[HSE06-D3(BJ)//r²SCAN+rVV10] Si(110), with one H on each top Si atom, butanethiol adsorbed, 1.25 nm² cell (remark: not checked against measurements): molecular adsorption energy, E(surface + molecule) − E(surface) − E(molecule) = -0.47 eV
[r²SCAN+rVV10] bare TiN(100), bis(cyclopentadienyl)dihydridomolybdenum adsorbed on a full inhibitor layer of bis(dimethylamino)dimethylsilane (bound by SiMe2(NMe2)2 → SiC4H12N* + C2H6N*; 1.1 per nm²), 1.78 nm² cell (remark: not checked against measurements; its electronic state is in doubt): molecular adsorption energy, E(surface + molecule) − E(surface) − E(molecule) = -0.71 eV
[optB88-vdW//r²SCAN+rVV10] bare W(110) slab, MoCl5 adsorbed on a full inhibitor layer of p-toluidine (bound by toluidine → C7H8N* + ½ H2; 2.0 per nm²), 1.48 nm² supercell (remark: not checked against measurements; the adsorbed precursor is ionized, so this holds only at about one per cell): molecular adsorption energy, E(surface + molecule) − E(surface) − E(molecule) = -2.78 eV
[ωB97M-V//r²SCAN+rVV10] amorphous SiO2 with 4.1 OH per nm², (2,4-dimethylpentadienyl)(ethylcyclopentadienyl)ruthenium adsorbed on a full inhibitor layer of trimethoxy(propyl)silane (bound by Si(nPr)(OMe)3 + H* → SiC5H13O2* + CH4O; 2.8 per nm²), 1.45 nm² cell (remark: not checked against measurements; one patch of a glass that a learned potential made; the slab has a lower form): molecular adsorption energy, E(surface + molecule) − E(surface) − E(molecule) = -0.75 eV
[HSE06-D3(BJ)//r²SCAN+rVV10] amorphous TiO2 with 4.1 OH per nm², butanethiol adsorbed, 1.46 nm² cell (remark: not checked against measurements; one patch of a glass that a learned potential made): molecular adsorption energy, E(surface + molecule) − E(surface) − E(molecule) = -1.26 eV
[optB88-vdW//r²SCAN+rVV10] bare Mo(110) slab, bis(dimethylamino)dimethylsilane adsorbed, 1.12 nm² supercell (remark: not checked against measurements; crowded by its periodic images): molecular adsorption energy, E(surface + molecule) − E(surface) − E(molecule) = -1.46 eV
[optB88-vdW//r²SCAN+rVV10] Cu2O(100) with 5.6 bridging OH per nm² (a model of copper's native oxide), carrying the product of O-H* + MoCl5 → O-MoCl4* + HCl, H2 adsorbed, 1.43 nm² supercell (remark: not checked against measurements): molecular adsorption energy, E(surface + molecule) − E(surface) − E(molecule) = -0.06 eV
[rev-vdW-DF2//r²SCAN+rVV10] a-Si3N4 with 4.3 NH2/nm² and 4.3 NH/nm², MoCl5 adsorbed on a full inhibitor layer of 1,2-ethanedithiol (bound by ethanedithiol + NH2* → C2H5S2* + NH3; 3.4 per nm²), less one molecule per cell,, 1.16 nm² supercell (remark: not checked against measurements; one patch of a glass that a learned potential made; the reference layer relaxed to a lower form; the slab has a lower form): molecular adsorption energy, E(surface + molecule) − E(surface) − E(molecule) = -1.20 eV
[optB88-vdW//r²SCAN+rVV10] a-InGaZnO4 with a surface OH coverage of 6.9 per nm², MoO2Cl2 adsorbed on a full inhibitor layer of aniline (bound by aniline + OH* → C6H6N* + H2O; 4.3 per nm²), 1.16 nm² supercell (remark: not checked against measurements; one patch of a glass that a learned potential made; the slab has a lower form): molecular adsorption energy, E(surface + molecule) − E(surface) − E(molecule) = -0.73 eV
[r²SCAN+rVV10] bare Cu(111), (cyclopentadienyl)tris(dimethylamido)hafnium adsorbed on a full inhibitor layer of HCOOH (bound by HCOOH → CHO2* + ½ H2; 6.7 per nm²), less one molecule per cell,, 1.48 nm² cell (remark: not checked against measurements; the inhibitors move aside, over an unknown barrier): molecular adsorption energy, E(surface + molecule) − E(surface) − E(molecule) = -0.97 eV
[ωB97M-V//r²SCAN+rVV10] a-HfO2 with a surface OH coverage of 6.7 per nm², (cyclopentadienyl)tris(dimethylamido)hafnium adsorbed on a full inhibitor layer of ethanol (bound by EtOH + OH* → C2H5O* + H2O; 5.9 per nm²), 1.19 nm² supercell (remark: not checked against measurements; one patch of a glass that a learned potential made): molecular adsorption energy, E(surface + molecule) − E(surface) − E(molecule) = -0.90 eV
[rev-vdW-DF2//r²SCAN+rVV10] amorphous Ta2O5 with 4.7 OH per nm², MoO2Cl2 adsorbed on a full inhibitor layer of acetic acid (bound by AcOH + OH* → C2H3O2* + H2O; 3.9 per nm²), 1.27 nm² cell (remark: not checked against measurements; one patch of a glass that a learned potential made; the slab has a lower form): molecular adsorption energy, E(surface + molecule) − E(surface) − E(molecule) = -1.05 eV
[r²SCAN+rVV10] a-Al2O3 with a surface OH coverage of 7.2 per nm², diethylzinc adsorbed, 1.11 nm² supercell (remark: not checked against measurements; one patch of a glass that a learned potential made; the slab has a lower form): molecular adsorption energy, E(surface + molecule) − E(surface) − E(molecule) = -1.12 eV
[r²SCAN+rVV10] bare Co(0001) slab, MoCl5 adsorbed on a full inhibitor layer of (dimethylamino)trimethylsilane (bound by SiMe3(NMe2) → SiC5H14N* + ½ H2; 2.0 per nm²), 1.47 nm² supercell (remark: not checked against measurements; the inhibitors move aside, over an unknown barrier): molecular adsorption energy, E(surface + molecule) − E(surface) − E(molecule) = -4.65 eV
[optB88-vdW//r²SCAN+rVV10] bare Ru(0001) slab, tricarbonyl(trimethylenemethane)ruthenium adsorbed on a full inhibitor layer of CF3COOH (bound by CF3COOH → C2O2F3* + ½ H2; 6.3 per nm²), 1.57 nm² supercell (remark: not checked against measurements): molecular adsorption energy, E(surface + molecule) − E(surface) − E(molecule) = -0.45 eV
[optB88-vdW//r²SCAN+rVV10] hydroxylated monoclinic ZrO2(-111) with 4.5 bridging OH nm⁻², MoCl5 adsorbed on a full inhibitor layer of butylphosphonic acid (bound by BuPO3H2 + OH* → PC4H10O3* + H2O; 4.5 per nm²), less one molecule per cell,, 1.33 nm² supercell (remark: not checked against measurements; the reference layer relaxed to a lower form): molecular adsorption energy, E(surface + molecule) − E(surface) − E(molecule) = -0.91 eV